DFT results

Task: estimate the transition-state theory on rev-vdW-DF2//r2SCAN+rVV10 result for the reaction O-[C3H9Si]* + SiH2(NEt2)2 → O-SiH2(NEt2)* + [C3H9Si]NEt2 (SiH2(NEt2)2 = bis(diethylamino)silane) at a full inhibitor layer of (dimethylamino)trimethylsilane (bound by SiMe3(NMe2) + H* → SiC3H9* + C2H7N; 0.7 per nm²) on methyl-functionalized amorphous SiO₂ (model of SiOCH) with 2.8 Si-CH₃/nm² and 1.4 OH/nm² (10 Pa gas pressure, 1.45 nm² cell) (remark: not checked against measurements; an unconfirmed saddle; one patch of a glass that a learned potential made; the slab may have a lower form; with estimated vibrations).
Answer: base-10 logarithm of the per-site net rate in s⁻¹ at 150 °C, assuming no competing reactions -18.4, base-10 logarithm of the per-site net rate in s⁻¹ at 250 °C, assuming no competing reactions -15.5 and base-10 logarithm of the per-site net rate in s⁻¹ at 350 °C, assuming no competing reactions -13.6